DFT-r2SCAN predicts that Co2Rh4Pt3 (space group C2/m) has an absolute local spin moment on Co including SOC of 2.26 μB, an absolute local spin moment on Rh including SOC of 0.60 μB, an absolute local spin moment on Pt including SOC of 0.27 μB and a total m_s (with SOC) of 7.36 μB per formula unit.
r2SCAN+U predicts that KNpO3 (space group Pnma) has an absolute local spin moment on Np including SOC of 1.63 μB and a total m_s (with SOC) of 1.88 μB per formula unit.
DFT-r2SCAN predicts that CaAuF4 (space group I4/mcm) has an absolute local spin moment on Au including SOC of 0.56 μB.
DFT-r2SCAN gives Co1 Sc2 Sn2 (space group C2/m) an absolute local spin moment on Sc including SOC of 0.12 μB and an absolute local spin moment on Co including SOC of 0.92 μB.
DFT-r2SCAN predicts that Cm2H4Se (space group R-3m) has a size of the spin moment μ_S per curium atom with spin-orbit interaction included of 6.08 μB.
r2SCAN+U+rVV10 predicts that I6 Mn1 V1 (space group C2/m) has an absolute local spin moment on Mn including SOC of 4.44 μB, an absolute local spin moment on V including SOC of 2.02 μB and a total m_s (with SOC) of 6.46 μB per formula unit.
DFT-r2SCAN gives Co3 Hf2 Zn2 (space group C2/m) an absolute local spin moment on Hf including SOC of 0.17 μB, an absolute local spin moment on Co including SOC of 1.37 μB and a total m_s (with SOC) of 3.09 μB per formula unit.
r2SCAN+rVV10 gives La8Bi5Te (space group I-4) an absolute local spin moment on La including SOC of 0.21 μB and a total m_s (with SOC) of 3.95 μB per formula unit.
r2SCAN+U gives F6 Na1 Np1 Tl1 (space group P-31c) an absolute local spin moment on Np including SOC of 2.45 μB and a total m_s (with SOC) of 2.87 μB per formula unit.
DFT-r2SCAN predicts that Ca2CmO4 (space group Pbam) has a size of the spin moment μ_S per curium atom with spin-orbit interaction included of 5.30 μB.
DFT-r2SCAN gives Au9 Cu1 Mn2 (space group P4/mmm) an absolute local spin moment on Mn including SOC of 4.38 μB.
DFT-r2SCAN gives Li4 O5 Re1 (space group P-1) an absolute local spin moment on Re including SOC of 0.39 μB and a total m_s (with SOC) of 0.96 μB per formula unit.
DFT-r2SCAN gives CrRhIr2 (space group Ama2) an absolute local spin moment on Cr including SOC of 2.24 μB.
r2SCAN+rVV10 predicts that I1 O2 U1 (space group Cmcm) has an absolute local spin moment on U including SOC of 0.79 μB.
r2SCAN+U predicts that Ca2 Na2 Np1 O6 (space group C2/m) has an absolute local spin moment on Np including SOC of 0.97 μB and a total m_s (with SOC) of 0.95 μB per formula unit.
DFT-r2SCAN gives Cr1 Ir6 Mn1 (space group P-6m2) an absolute local spin moment on Mn including SOC of 3.34 μB and a total m_s (with SOC) of 0.71 μB per formula unit.
r2SCAN+rVV10 predicts that KMgNpTe3 (space group P21/m) has an absolute local spin moment on Np including SOC of 3.69 μB.
DFT-r2SCAN predicts that Ga2 Pt1 Rh1 Ti2 (space group P-6m2) has an absolute local spin moment on Ti including SOC of 0.40 μB.
r2SCAN+rVV10 predicts that RbMg2PuCl8 (space group P-1) has an absolute local spin moment on Pu including SOC of 4.53 μB and a total m_s (with SOC) of 4.85 μB per formula unit.
DFT-r2SCAN gives Co1 Pd1 Pt1 V1 (space group I-4m2) an absolute local spin moment on V including SOC of 1.48 μB, an absolute local spin moment on Co including SOC of 1.88 μB and a total m_s (with SOC) of 0.30 μB per formula unit.
DFT-r2SCAN predicts that Hf1 In5 Sc4 (space group P4/mmm) has an absolute local spin moment on Sc including SOC of 0.42 μB.
r2SCAN+U gives MnTaNbO6 (space group P21212) an absolute local spin moment on Mn including SOC of 4.22 μB.
r2SCAN+U+rVV10 predicts that I4 In1 Mn1 Rb1 (space group P2_1/m) has an absolute local spin moment on Mn including SOC of 4.48 μB.
r2SCAN+U predicts that Cs1 F7 Np2 (space group Amm2) has an absolute local spin moment on Np including SOC of 3.33 μB.
r2SCAN+U gives Ba2 O6 Sc1 W1 (space group C2/m) an absolute local spin moment on W including SOC of 0.38 μB.
DFT-r2SCAN gives Ca2YNpO6 (space group R3) an absolute local spin moment on Np including SOC of 1.69 μB and a total m_s (with SOC) of 1.88 μB per formula unit.
r2SCAN+rVV10 predicts that Ta2NbTe2Se4 (space group P3m1) has an absolute local spin moment on Ta including SOC of 0.35 μB and an absolute local spin moment on Nb including SOC of 0.50 μB.
r2SCAN+U+rVV10 gives Fr2 I6 W1 (space group Fm-3m) an absolute local spin moment on W including SOC of 1.58 μB.
r2SCAN+rVV10 predicts that Cr1 S4 U1 (space group P2/m) has an absolute local spin moment on Cr including SOC of 2.71 μB, an absolute local spin moment on U including SOC of 1.19 μB and a total m_s (with SOC) of 3.93 μB per formula unit.
r2SCAN+U predicts that Cs5 O6 Pu1 (space group C2/m) has an absolute local spin moment on Pu including SOC of 1.18 μB and a total m_s (with SOC) of 0.97 μB per formula unit.
DFT-r2SCAN gives Mo1 Ni4 Pt3 (space group Immm) an absolute local spin moment on Mo including SOC of 0.15 μB and a total m_s (with SOC) of 3.00 μB per formula unit.
DFT-r2SCAN predicts that Ag1 Hf1 Ti2 (space group P4/mmm) has an absolute local spin moment on Ti including SOC of 0.64 μB.